Calculated properties

r2SCAN run on LaO12Ta4 (No. 229) finished: bulk modulus B = 215 GPa
r2SCAN run on ordered AuGa1.5Al0.5(201) surface (No. 20) finished: E_surf = 0.95 J/m²
r2SCAN run on As2FeNa3 (No. 72) finished: formation energy per atom = -0.47 eV/atom
r2SCAN run on LiMnOs3 (No. 12) finished: largest atomic magnetic moment = 3.64 μB, μ_0M = 0.00 T, magnitude of the spin polarization at the Fermi level = 0.00 %, energy advantage of parallel spin alignment over the best alternative arrangement = -163 meV per magnetic atom
r²SCAN+rVV10 run on BiOY (No. 139) finished: theoretical density = 7.79 g/cm3, formation energy ΔE_cp relative to the most competing phases = 50 meV atom⁻¹, cohesive energy E_c = 5.69 eV/atom, density of states at the Fermi level = 0.20 per eV per atom
derived from G0W0 from HSE06 run on BiF6RbTl (No. 14), start: HSE06 finished: one-shot GW bandgap correction ΔE_g on top of HSE06 = 2.36 eV
PBEsol run on strontium carbide (No. 205) finished: magnetic moment = 0.00 μB per atom
r²SCAN+rVV10 run on BrHOSn (No. 137) finished: calculated minimum vertical gap between the valence and conduction bands = 3.17 eV
r²SCAN+rVV10 run on ordered Mg0.5Hg0.25Zn0.25Te (No. 82) finished: mean atomic volume = 32.3 Å3/atom
r²SCAN+rVV10 run on ClH2NRb2 (No. 62) finished: mean atomic volume = 19.5 Å3/atom
r2SCAN run on AlHfMg (No. 63) finished: theoretical density = 6.41 g/cm3, formation energy ΔE_cp relative to the most competing phases = 159 meV atom⁻¹, cohesive energy E_c = 4.05 eV/atom, density of states at the Fermi level = 0.56 per eV per atom
r2SCAN run on ReSc2 (No. 12) (remark: the magnetic order is undecided) finished: magnetic moment = 0.05 μB per atom
r2SCAN run on BeLi5Mn2N3S (No. 7) finished: magnetic moment = 0.00 μB per atom
r²SCAN+U run on F6NbV (No. 13) finished: calculated energy band gap = 0.00 eV
PBEsol against the same structure relaxed again run on beta-B2O3 (Cmc21), compare: structure finished: PBEsol energy relative to the lower-energy structure in its trial report = -33 meV atom⁻¹
r²SCAN+U run on Fe2MoO6 (Pbcn) finished: magnetic moment = 0.00 μB per atom